Calculated properties

Crystal & Space group & System & Method & Result \\
\hline
Pt$_4$SSe$_9$Ti & P3m1 & - & rVV10 & elastic constant C$_{44}$ 19.68 GPa; isotropic Poisson ratio (VRH) 0.268 \\
AlCoPtTi & I$\bar{4}$m2 & - & SevenNet-0 (machine-learned potential) & elastic constant C$_{44}$ 69.37 GPa; isotropic Poisson ratio (VRH) 0.382; isotropic aggregate V$_P$ 4.955 km s⁻¹; polycrystalline shear wave velocity 2.166 km s⁻¹; θ$_D$ from elastic constants 303.7 K \\
Ag$_2$AlCu & P4/mmm & - & PET-OMat-S (machine-learned potential) & elastic constant C$_{44}$ 52.31 GPa; isotropic Poisson ratio (VRH) 0.381; isotropic aggregate V$_P$ 4.045 km s⁻¹; polycrystalline shear wave velocity 1.775 km s⁻¹; θ$_D$ from elastic constants 238.9 K \\
InRh$_2$V$_2$ & I4/mmm & - & MACE-MPA-0 (machine-learned potential) & elastic constant C$_{44}$ 69.93 GPa; isotropic Poisson ratio (VRH) 0.343; isotropic aggregate V$_P$ 4.912 km s⁻¹; polycrystalline shear wave velocity 2.399 km s⁻¹; θ$_D$ from elastic constants 324.5 K \\
LaZnGe & P63/mmc & - & PET-OMAD-S (machine-learned potential) & elastic constant C$_{44}$ 48.77 GPa; isotropic Poisson ratio (VRH) 0.235; isotropic aggregate V$_P$ 4.434 km s⁻¹; polycrystalline shear wave velocity 2.610 km s⁻¹; θ$_D$ from elastic constants 305.6 K \\
Cu$_5$MgS$_3$Te$_3$ & P3m1 & - & MACE-MPA-0 (machine-learned potential) & elastic constant C$_{44}$ 8.19 GPa; isotropic Poisson ratio (VRH) 0.414; isotropic aggregate V$_P$ 3.577 km s⁻¹; polycrystalline shear wave velocity 1.372 km s⁻¹; θ$_D$ from elastic constants 164.6 K \\
IrIn2 & Fm-3m & - & GGA-PBEsol & elastic constant C$_{44}$ 36.15 GPa; isotropic Poisson ratio (VRH) 0.371; isotropic aggregate V$_P$ 3.909 km s⁻¹; polycrystalline shear wave velocity 1.772 km s⁻¹; θ$_D$ from elastic constants 215.9 K \\
Ba6NiAu & P-31c & on the lattice of Ba6NiCu & PET-OMat-S (machine-learned potential) & elastic constant C$_{44}$ 7.21 GPa; isotropic Poisson ratio (VRH) 0.271; isotropic aggregate V$_P$ 2.263 km s⁻¹; polycrystalline shear wave velocity 1.269 km s⁻¹; θ$_D$ from elastic constants 114.2 K \\
Al$_4$Ru$_5$ & I4/mmm & - & PET-OMat-S (machine-learned potential) & elastic constant C$_{44}$ 31.11 GPa; isotropic Poisson ratio (VRH) 0.323; isotropic aggregate V$_P$ 5.460 km s⁻¹; polycrystalline shear wave velocity 2.793 km s⁻¹; θ$_D$ from elastic constants 380.8 K \\
KNaRbSb & P6$_3$mc & - & SevenNet-l3i5 (machine-learned potential) & elastic constant C$_{44}$ 6.92 GPa; isotropic Poisson ratio (VRH) 0.276; isotropic aggregate V$_P$ 2.880 km s⁻¹; polycrystalline shear wave velocity 1.603 km s⁻¹; θ$_D$ from elastic constants 155.2 K \\
ordered Rb$_{0.8}$Cs$_{0.2}$H & R$\bar{3}$m & - & SevenNet-0 (machine-learned potential) & elastic constant C$_{44}$ 7.41 GPa; isotropic Poisson ratio (VRH) 0.300; isotropic aggregate V$_P$ 3.017 km s⁻¹; polycrystalline shear wave velocity 1.612 km s⁻¹; θ$_D$ from elastic constants 174.3 K \\
CoFe & P-3m1 & - & PET-OMat-S (machine-learned potential) & elastic constant C$_{44}$ 76.42 GPa; isotropic Poisson ratio (VRH) 0.287; isotropic aggregate V$_P$ 5.938 km s⁻¹; polycrystalline shear wave velocity 3.247 km s⁻¹; θ$_D$ from elastic constants 478.8 K \\
Al$_3$CTi$_5$ & P6$_3$/mcm & - & PET-OMAD-S (machine-learned potential) & elastic constant C$_{44}$ 67.71 GPa; isotropic Poisson ratio (VRH) 0.250; isotropic aggregate V$_P$ 6.868 km s⁻¹; polycrystalline shear wave velocity 3.966 km s⁻¹; θ$_D$ from elastic constants 533.0 K \\
SrSc2FeO6 & R-3 & - & CHGNet 0.3.0 (machine-learned potential) & elastic constant C$_{44}$ 28.74 GPa; isotropic Poisson ratio (VRH) 0.297; isotropic aggregate V$_P$ 6.197 km s⁻¹; polycrystalline shear wave velocity 3.332 km s⁻¹; θ$_D$ from elastic constants 465.4 K \\
Rh2Ga2Sn & P-3m1 & - & PET-OMAD-S (machine-learned potential) & elastic constant C$_{44}$ 17.78 GPa; isotropic Poisson ratio (VRH) 0.386; isotropic aggregate V$_P$ 4.455 km s⁻¹; polycrystalline shear wave velocity 1.917 km s⁻¹; θ$_D$ from elastic constants 252.1 K \\
V$_3$W$_2$ & R$\bar{3}$m & - & SevenNet-l3i5 (machine-learned potential) & elastic constant C$_{44}$ 43.45 GPa; isotropic Poisson ratio (VRH) 0.408; isotropic aggregate V$_P$ 4.887 km s⁻¹; polycrystalline shear wave velocity 1.929 km s⁻¹; θ$_D$ from elastic constants 267.1 K \\
Ag$_3$Ni$_4$W & I4/mmm & - & PET-OMat-S (machine-learned potential) & elastic constant C$_{44}$ 80.73 GPa; isotropic Poisson ratio (VRH) 0.349; isotropic aggregate V$_P$ 4.474 km s⁻¹; polycrystalline shear wave velocity 2.156 km s⁻¹; θ$_D$ from elastic constants 300.2 K \\
MoNi$_3$ & R$\bar{3}$m & - & MACE-MPA-0 (machine-learned potential) & elastic constant C$_{44}$ 74.64 GPa; isotropic Poisson ratio (VRH) 0.348; isotropic aggregate V$_P$ 5.650 km s⁻¹; polycrystalline shear wave velocity 2.727 km s⁻¹; θ$_D$ from elastic constants 396.3 K \\
Al$_4$As$_3$Bi$_3$In$_2$ & P3m1 & - & vdW-DF2 & elastic constant C$_{44}$ 17.02 GPa; isotropic Poisson ratio (VRH) 0.276; isotropic aggregate V$_P$ 3.461 km s⁻¹; polycrystalline shear wave velocity 1.924 km s⁻¹; θ$_D$ from elastic constants 199.4 K \\
CdCo$_2$RhSc$_4$ & R$\bar{3}$m & - & PET-OMat-S (machine-learned potential) & elastic constant C$_{44}$ 43.14 GPa; isotropic Poisson ratio (VRH) 0.334; isotropic aggregate V$_P$ 4.938 km s⁻¹; polycrystalline shear wave velocity 2.467 km s⁻¹; θ$_D$ from elastic constants 318.1 K \\
CoGa$_3$Ni$_{12}$ & P4/mmm & - & MACE-MPA-0 (machine-learned potential) & elastic constant C$_{44}$ 116.4 GPa; isotropic Poisson ratio (VRH) 0.302; isotropic aggregate V$_P$ 5.747 km s⁻¹; polycrystalline shear wave velocity 3.062 km s⁻¹; θ$_D$ from elastic constants 453.2 K \\
C$_3$Cr$_2$Hf$_2$ & R3m & - & PET-OMat-S (machine-learned potential) & elastic constant C$_{44}$ 58.46 GPa; isotropic Poisson ratio (VRH) 0.330; isotropic aggregate V$_P$ 5.425 km s⁻¹; polycrystalline shear wave velocity 2.731 km s⁻¹; θ$_D$ from elastic constants 403.0 K \\
C$_2$Ge$_3$Hg & P3m1 & - & PET-MAD-S 1.6 (machine-learned potential) & elastic constant C$_{44}$ 48.84 GPa; isotropic Poisson ratio (VRH) 0.318; isotropic aggregate V$_P$ 4.633 km s⁻¹; polycrystalline shear wave velocity 2.392 km s⁻¹; θ$_D$ from elastic constants 311.0 K \\
LiNbOsSn & F$\bar{4}$3m & - & GGA-PBEsol & elastic constant C$_{44}$ 105.9 GPa; isotropic Poisson ratio (VRH) 0.305; isotropic aggregate V$_P$ 5.151 km s⁻¹; polycrystalline shear wave velocity 2.728 km s⁻¹; θ$_D$ from elastic constants 363.5 K \\